DFT results

Si(111):H with one H on every atop site, band of the antisymmetric deformation of CH3 bonded to C (mixed with the scissor of CH2 bonded to C and N; 7 modes per cell) at the reacting site after the step Si-H* + Hf(NEtMe)4 → Si-Hf(NEtMe)3* + HNEtMe, 1.2 nm² cell | DFT (PBEsol) (remark: not checked against measurements; the product may have lower forms) | IR intensity per cell from the dynamic dipole normal to the surface 1.8 km/mol
hydroxylated α-cristobalite SiO₂(101) (single silanols, 4.9 OH/nm²), band of the Mo-C stretch of C bonded to Mo and O (the lower in wavenumber of 2 such; one mode per cell) at the reacting site after the step Mo(CO)6 → Mo(CO)5* + CO, 1.6 nm² cell | DFT (PBEsol) (remark: not checked against measurements; the product may have lower forms; rough, from few k-points) | absolute IR intensity A per cell (E ∥ surface, both directions summed) 13 km/mol